DFT results

Calculations on an ultrathin sheet of ordered In₀.₅Ga₀.₅S with r2SCAN+D3(BJ) yield a formation energy per atom of -0.7 eV per atom.
With DFT-PBE, we obtain for WCrN2 (space group Pmma) (remark: doubtful) a N(E) within ~0.4 eV of EF of 0.617 states/eV per atom.
Calculations on Hg4TeSSe2 (space group P3m1) (1 + 1 superlattice) with DFT (r2SCAN) (remark: doubtful: it includes the strain energy of another functional's geometry) yield a formation energy per atom of -0.2 eV per atom.
Calculations on cubic perovskite BaZrO₃ with DFT-PBE (remark: doubtful) yield a directionally averaged hole effective mass (harmonic mean) of 0.982 m0.
With rVV10, we obtain for an ultrathin sheet of WSeTe (2L, θ = 180°, Se atop W) (remark: doubtful) an IP of 4.2 eV.
Calculations on ErSc (space group #187) with r2SCAN+D3(BJ)-ATM (remark: doubtful) yield a volume of 28 Å^3/atom.
With DFT (LDA), we obtain for an ultrathin sheet of ordered GaSe₀.₅S₀.₅ (2L, θ = 180°, S atop Ga) (remark: doubtful) an EA of 4.2 eV.
Calculations on Si6GeCSn4 (space group Pm) (1 + 1 superlattice) with revPBE yield a formation energy per atom of 0.3 eV per atom.
With DFT (LDA), we obtain for In2Al2SbAs2P (space group Pmm2) (1 + 1 superlattice) (remark: doubtful: the gap is so narrow that the bands may be inverted) a directionally averaged hole effective mass (harmonic mean) of 0.314 m0.
Calculations on an ultrathin sheet of BiSbSeTe₂ (parallel-stacked bilayer, Te on top of Te) with hybrid DFT (HSE06) yield a calculated minimum direct energy gap of 1.067 eV.
Calculations on Sb₂FeGaO₆ (space group #146) with DFT-PBE (remark: not the ground state) yield a formation energy per atom of -1.3 eV per atom.
With HSE03, we obtain for an ultrathin sheet of Sc₂SeTe₂ (parallel-stacked bilayer, Te on top of Te) a calculated bandgap of 1.0 eV.
With RPBE, we obtain for an ultrathin sheet of Ge₂SbBiSe₅ (bilayer, parallel stacking, Se over Sb) (remark: doubtful) an IP of 4.8 eV.
Calculations on an ultrathin sheet of Bi₂SeTe₂ with PBE+D3(BJ) (remark: doubtful) yield an IP of 5.8 eV.
Calculations on an ultrathin sheet of CdCl₂ (bilayer, parallel stacking, Cl over Cd) with PBEsol+D3 yield an IP of 8.0 eV.
Calculations on an ultrathin sheet of VS₂ (parallel-stacked bilayer, S on top of S) with DFT-PBEsol yield a magnetization M of 0.2 Bohr magnetons per atom.
Calculations on Y₂TaNbO₈ (space group #115) (1/1 superlattice) with DFT-PBE yield a formation energy per atom of -3.2 eV per atom.
With DFT (LDA), we obtain for CdMnO₂ (space group #156) (remark: not the ground state) a density ρ of 6.013 g cm⁻³, a mean nearest-neighbor separation of 2.011 Å, a unit-cell parameter a of 3.392 Å, a unit cell dimension c of 5.524 Å and a mean bond length at the Mn site for 4-fold coordination of 1.991 Å.
Calculations on hcp Ir (space group P63/mmc) with DFT-PBE yield a N(E) within ~0.4 eV of EF of 1.226 states/eV per atom.
With rev-vdW-DF2, we obtain for Sn₂Ge₂SSeTe₂ (space group #6) (4/4 superlattice) (remark: doubtful: the gap is so narrow that the bands may be inverted) a me* of 0.21 m0.
Calculations on Fe2Co3Pt3 (space group P-4m2) with DFT-PBEsol yield a magnetization M of 1.5 Bohr magnetons per atom.
Calculations on SrSe₂ (space group #139) with DFT (r2SCAN) yield a directionally averaged hole effective mass (harmonic mean) of 0.723 m0.
Calculations on Sc₂AlGaO₆ (space group #146) with DFT-PBE yield a formation energy per atom of -2.9 eV per atom.
With DFT-PBEsol, we obtain for V2NbCN2 (space group Amm2) a volume of 10 Å^3/atom.
With DFT-PBE, we obtain for Ti₄CoNiCu₂ (space group #11) (2/2 superlattice) a formation energy per atom of -0.2 eV per atom.
Calculations on MoWN2 (space group P3m1) (2 + 2 superlattice) with LDA (VWN) yield a N(E) within ~0.4 eV of EF of 0.373 states/eV per atom.
Calculations on PtPdSi₂ (space group #26) with DFT-PBE yield a formation energy per atom of -0.6 eV per atom.
With DFT-PBEsol, we obtain for In₂GaAlAs₄ (space group #8) a density ρ of 5.117 g cm⁻³, a mean nearest-neighbor separation of 2.497 Å, a unit-cell parameter a of 13.80 Å, a length of lattice vector b of 4.158 Å, a unit cell dimension c of 7.190 Å and a ∠(a, c) of the conventional cell of 100.1 degrees.
Calculations on Mg2LiAu (space group Fm-3m) (1 + 1 superlattice) with DFT-PBEsol yield a density ρ of 6.081 g cm⁻³, a mean nearest-neighbor separation of 2.819 Å, a unit-cell parameter a of 6.509 Å, a mean bond length at the Li site for 8-fold coordination of 2.819 Å and a mean bond length at the Au site for 8-fold coordination of 2.819 Å.
With hybrid DFT (HSE06), we obtain for an ultrathin sheet of BiSbSTe₂ a calculated minimum direct energy gap of 1.551 eV.
With DFT (LDA), we obtain for an ultrathin sheet of TiSSe a work function φ of 5.7 eV.
Calculations on an ultrathin sheet of Sb₂Se₃ (bilayer, parallel stacking, Se over Sb) with PBE+D3(BJ) yield an EA of 4.8 eV.